Computed values

1. germanium in Fd-3m, Zn replacing Ge at the 90° Lomer dislocation, Burgers vector 1/2⟨110⟩, line along ⟨110⟩, glide plane (001), core structure: 5/7 ring, one defect per 16.1 Å of line: r²SCAN (remark: the crystal between the cell's cores is strongly sheared) nearest-neighbor distance of Zn in bulk, q = -2 2.38 Å, net charge on the zinc atom from Löwdin population analysis, for the bulk defect with total charge -2 1.28 e
2. Be-doped GaAlAs2 (P-4m2, 1.4×10²¹ cm⁻³, 12.5% of Al sites substituted), ordered alloy, periodic array of neutral dopants, at the undoped r2SCAN lattice, no spin-orbit coupling: LAK on r2SCAN geometries (remark: not checked against measurements) hole Fermi energy measured down from the top of the valence band 0.285 eV, distance of the Fermi level below the bottom of the conduction band 2.022 eV
3. dissociation of adsorbed CH3C(CH2)NCH into adsorbed CH2C(CH2)NCH and H on Ni/Si-terminated NiSi(010) (b < a < c setting): rev-vdW-DF2 (remark: this method missed its lab check) Ea from the adsorbed reactant 0.97 eV
4. zincblende AlN with 8.33% Sb cation substitution, stress-free, one quasi-random Al44Sb4N48 cell: r²SCAN (remark: not checked against measurements) total energy difference with respect to the wurtzite phase 33.7 meV per formula unit